Simulation summary

(110)-oriented SiCO4 surface in C222_1, film 4.5 angstroms in thickness
functional: PBE+D3
calculated bandgap: 6.3 eV

(010)-oriented SnBaO2 surface in P2_1/c, film 16.4 angstroms in thickness
functional: PBEsol
calculated min. direct gap: 1.722 eV

ordered BeCd0.5Zn0.5Se2 in Cm
functional: revPBE+D3
ΔHf: -0.6 eV/atom

ordered CdAl0.5In1.5O4 in R-3m
functional: LDA
ΔHf: -2.1 eV/atom

Na4BrCl3 in Pm-3m
functional: PBE
shear modulus (VRH average): 13.39 GPa
Young's modulus (Voigt–Reuss–Hill average): 33.58 GPa
ΔE_mix vs. Fm-3m NaCl and Fm-3m NaBr: 8.950 meV atom⁻¹
isotropic Poisson ratio (VRH): 0.254
polycrystalline longitudinal sound velocity: 4.116 km s⁻¹
transverse wave speed cT in a polycrystalline solid: 2.365 km s⁻¹

wurtzite MgTe
functional: SCAN
calculated widest band gap in the vicinity of the Fermi level: 2.959 eV
calculated energy gap between occupied and unoccupied states: 2.959 eV
measured: band gap = 3.49 eV (β, wurtzite, direct)

VAlSe4 in P2/m, atomically thin sheet, 2 monolayers
functional: LDA (VWN)
total magnetic moment per atom: 0.0 μB per atom

TlI in Fm-3m, (001) surface, 14.2 Å film
functional: PBE
specific surface energy: 0.1 J m-2

(100)-oriented WNbSi4 surface in C2/m, film 4.0 angstroms in thickness
functional: PBE
average distance from each atom to its closest neighbor: 2.534 angstrom
film thickness t from the outermost nuclear positions: 2.491 angstrom
smallest interatomic separation: 2.491 angstrom

Mg5HgSSe5 in Cm
functional: MACE-MPA-0 (machine-learned potential)
shear modulus (VRH average): 16.38 GPa
Young's modulus (Voigt–Reuss–Hill average): 43.86 GPa
highest Γ-point phonon frequency of the simulation cell: 308.5 cm⁻¹

ordered ZrSSe0.5Te0.5 in Pm, atomically thin sheet, 2 monolayers
functional: LDA
remark: doubtful
N(E) within ~0.2 eV of EF: 0.142 states/eV per atom

Mo2WSi6 in C222
functional: PBEsol
remark: doubtful
shear modulus (VRH average): 159.0 GPa
Young's modulus (Voigt–Reuss–Hill average): 386.4 GPa
isotropic Poisson ratio (VRH): 0.215
polycrystalline longitudinal sound velocity: 7.608 km s⁻¹
transverse wave speed cT in a polycrystalline solid: 4.584 km s⁻¹
elastic-constant Debye temperature TD: 637.4 K

PdPtCo2Si4 in Pm, neutral Si_Pd center, 32-site supercell
functional: PBEsol
N(E) within ~0.4 eV of EF: 0.303 states/eV per atom

(11-20)-oriented ordered Hg0.5Zn0.5S surface in R3m, film 5.9 angstroms in thickness
functional: AM05
electron affinity: 3.7 eV

(11-20)-oriented ordered Al2P0.5Sb0.5Bi surface in P3m1, film 4.3 angstroms in thickness
functional: r²SCAN
remark: doubtful: it includes the strain energy of another functional's geometry
specific surface energy: 0.4 J m-2

InCo2Sb in C2/m
functional: MACE-MPA-0 (machine-learned potential)
bulk modulus B0: 106 GPa

(0001)-oriented hcp Zn surface in P6_3/mmc, film 16.8 angstroms in thickness
functional: PBEsol
remark: doubtful
N(E) within ~0.2 eV of EF: 0.197 states/eV per atom

(100)-oriented PbSnBa2O6 surface in I4/m, film 8.9 angstroms in thickness
functional: PBEsol
electron affinity: 5.4 eV

(100)-oriented Pb4HgPt surface in I422, film 15.1 angstroms in thickness
functional: r²SCAN
remark: doubtful: it includes the strain energy of another functional's geometry
specific surface energy: 0.3 J m-2

Ir3Ti3GeSi2 in P3
functional: vdW-DF-C09
N(E) within ~0.4 eV of EF: 0.661 states/eV per atom

ordered CdTe0.75S0.25 in Pm-3m
functional: r²SCAN
density: 6.809 g/cm3
average distance from each atom to its closest neighbor: 2.976 angstrom
unit-cell parameter a: 5.952 angstrom
mean interatomic distance between tellurium and its 6 nearest neighbouring atoms: 2.976 angstrom
mean interatomic distance between sulfur and its 6 nearest neighbouring atoms: 2.976 angstrom

(110)-oriented Ni2CoMn surface in F-43m, film 4.0 angstroms in thickness
functional: PBEsol
total magnetic moment per atom: 1.7 μB per atom

In2PSb in P3m1
functional: PBE
remark: without LO-TO splitting
top zone-centre optical mode: 277 cm⁻¹

(101)-oriented Co2EuSi2 surface in I4/mmm, film 7.3 angstroms in thickness
functional: PBE
vacuum work function: 4.5 eV